Computed values

Calculations on SrMg3Al (P21/m) with r²SCAN yield a ρλ along the worst axis of 28.3 ×10⁻¹⁶ Ω m². Calculations on C16H13NO (#2) with r2SCAN+rVV10 shifted to the HSE06 gap yield a n(589 nm) at 39° from the a axis of 1.60, a real part of the refractive index at 589 nm with the electric field 32° off the b axis of 2.08 and an index of refraction at 589 nm for light polarized 23° from the c-axis of 2.59. With r2SCAN+rVV10, we obtain for In2HfS3 (#11) an In 5s partial density of states at the Fermi level per eV per In atom of 0.013, an In 5p partial density of states at the Fermi level per eV per In atom of 0.024, a Hf 5d partial density of states at the Fermi level per eV per Hf atom of 0.010 and a S 3p partial density of states at the Fermi level per eV per S atom of 0.006. Calculations on LaNiCu2 (P-1) with r²SCAN yield a 5d-projected electron count per La site in the occupied bands of 2.6, a lanthanum 5d band centre (filled states only, Fermi level at zero) of -2.62 eV, a 4f-projected electron count per La site in the occupied bands of 0.2, a lanthanum 4f band centre (filled states only, Fermi level at zero) of -2.00 eV, a 3d-projected electron count per Ni site in the occupied bands of 8.9 and a nickel 3d band centre (filled states only, Fermi level at zero) of -1.79 eV. With r²SCAN, we obtain for Cu3CoS4 (#121) a volume of 17.1 Å³/atom. Calculations on Ca3Au4In4 (#71) with r²SCAN yield a free-carrier plasma frequency of 4.26 eV, a root-mean-square Fermi velocity of 6.11 ×10⁵ m/s, a ρλ of 18.6 ×10⁻¹⁶ Ω m², a minimum plasma frequency of 3.73 eV, a largest principal plasma frequency of 4.60 eV and a ρλ product along the best axis of 16.6 ×10⁻¹⁶ Ω m². Calculations on Cs2ScW3O12 (#166) with r²SCAN yield a formation energy from the elements of -2.45 eV atom⁻¹. With r2SCAN+U shifted to the HSE06 gap, we obtain for pyrophanite (MnTiO3) (R-3) a direct absorption onset at α = 1 μm⁻¹ of 3.64 eV, a theoretical E_onset − E_g of 0.06 eV, a direct absorption onset at α = 10 μm⁻¹ of 3.67 eV, a direct-transition absorption coefficient α(589 nm) of 0.00 per μm and a theoretical maximum power conversion efficiency of a 0.5 μm thick solar cell from direct absorption of 0.7 %. With r2SCAN+rVV10, we obtain for Fr5AuH4 (#71) an average electron effective mass of 0.51 mₑ. With r²SCAN, we obtain for Ti3B3N (#63) a DOS at the Fermi level of 0.28 per eV per atom. With r²SCAN, we obtain for Mg2RhGe2 (#127) an average atomic basin volume of magnesium from Bader analysis of 6.1 Å^3, an average atomic basin volume of rhodium from Bader analysis of 24.5 Å^3 and an average atomic basin volume of germanium from Bader analysis of 24.3 Å^3. Calculations on RbKNp2Cl8 (P-1) with r2SCAN+U yield a volume of 35.3 Å³/atom.